DFT results

formula  symmetry  functional  one-shot GW bandgap before subtracting the exciton binding energy [eV]
chalcopyrite MgSiAs2  I-42d  G₀W₀@r²SCAN, before the exciton  2.12
chalcopyrite MgGeAs2  -  G₀W₀@r²SCAN, before the exciton  1.70